An O atom (bonded to 1 In, 1 Ga and 1 Zn; 3.59 Å from the defect) at interstitial H (charge -1; as a hydroxyl; nearest metals Ga at 2.4 Å, Zn at 2.5 Å, In at 3.1 Å, Ga at 3.4 Å and Zn at 3.6 Å) in low-density a-InGaZnO$_{4}$ model with ρ = 5.53 g·cm⁻³ was studied in r2SCAN meta-GGA (remark: such values missed their lab check; a learned potential made the glass; metals trap two of the electrons, and in HSE06 such forms are almost never as stable as charge +1; includes a lasting rearrangement of the glass), where its ¹⁷O quadrupole coupling C_Q (eQV_zz/h) equals 4.42 MHz and its EFG asymmetry parameter η equals 0.08.